{"compound": "AgBe2InTe4", "space_group": "I-4", "method": "r²SCAN", "E_form [eV atom⁻¹]": -0.39}
{"compound": "trigonal Cs2TeO3", "space_group": "P321", "method": "r2SCAN+rVV10", "cell volume per atom [A^3/atom]": 25.6}
{"compound": "monoclinic AlSbI5", "space_group": "C2/m", "method": "r2SCAN+D4", "cell volume per atom [A^3/atom]": 43.0}
{"compound": "chalcopyrite CdSnP2", "space_group": "I-42d", "method": "DFT-LDA", "E_form [eV atom⁻¹]": -0.08, "measured": "formation enthalpy = -89.8 kJ/mol"}
{"compound": "trigonal Mg5SrP4", "space_group": "P-3m1", "system": "carriers: electrons", "method": "a calculation of masses (PBEsol's bands fitted to HSE06's, without spin-orbit coupling)", "smallest principal electron effective mass (HSE06) [mₑ]": 0.31, "me* (HSE06, heaviest direction) [mₑ]": 7.77, "conduction-band DOS effective mass from HSE06 [mₑ]": 1.89, "assured DOS mass md* for electrons from HSE06 [mₑ]": 1.89, "electron complexity factor (HSE06)": 8.4, "assured HSE06 conduction-band complexity factor": 8.4}
{"compound": "cubic MoZr", "space_group": "Pm-3m", "method": "r²SCAN", "E_form [eV atom⁻¹]": 0.12}
{"compound": "CaGeP2S6", "space_group": "Pc", "method": "HSE", "calculated minimum direct energy gap [eV]": 3.15}
{"compound": "trigonal ZnBaO2", "space_group": "P3121", "method": "r²SCAN", "electron density-of-states effective mass [mₑ]": 0.40, "lightest principal electron mass [mₑ]": 0.38, "electron effective mass in the heaviest direction [mₑ]": 0.42, "vertical energy gap from the conduction band edge to the next band up [eV]": 1.59, "density of states effective mass of holes mdh [mₑ]": 4.77, "effective hole mass mh* along the direction of smallest mass [mₑ]": 3.85}
{"compound": "rhombohedral HgCs4P2", "space_group": "R-3m", "method": "r²SCAN", "cell volume per atom [A^3/atom]": 45.3}
{"compound": "tetragonal Al7Ga", "space_group": "P4/mmm", "method": "PBEsol, fully quasi-harmonic", "average linear CTE at room temperature from full quasi-harmonic PBEsol calculations [ppm/°C]": 26.1}
{"compound": "Cr4NbN5", "space_group": "P-6m2", "method": "r²SCAN", "effective mass of electrons [mₑ]": 1.11}
{"compound": "rhombohedral TcRe4", "space_group": "R-3m", "method": "r²SCAN", "E_form [eV atom⁻¹]": 0.01}
{"compound": "cubic HgSr", "space_group": "Pm-3m", "method": "r²SCAN", "mass density [g/cm³]": 7.66, "formation energy with respect to competing phases [meV/atom]": -55, "cohesive energy [eV atom⁻¹]": 1.71, "density of states at the Fermi level [per eV per atom]": 0.62}
{"compound": "tetragonal InNi5P", "space_group": "P4/mmm", "system": "wavelength: 633, thickness: 10", "method": "r²SCAN", "minimum plasma frequency over polarization directions [eV]": 2.86, "reflectivity R(λ = 633 nm) [%]": 59, "localised surface plasmon Q factor (−ε1/ε2) for 633 nm light": 0.37, "lightness L*": 80, "red–green coordinate a*": -1, "CIE 1976 colour parameter b*": 5}
{"compound": "Cd2B5O9I·H2O", "space_group": "P1", "system": "gap: HSE06, wavelength: 532, thickness: 500", "method": "PBEsol with independent particles and HSE06's gap, at 532 nm", "refractive index n at 532 nm (below the direct band gap)": 1.91, "birefringence Δn at 532 nm for a photon energy below the direct gap": 0.056}
{"compound": "hexagonal PbIn2", "space_group": "P6/mmm", "method": "r²SCAN", "E_form [eV atom⁻¹]": 0.03}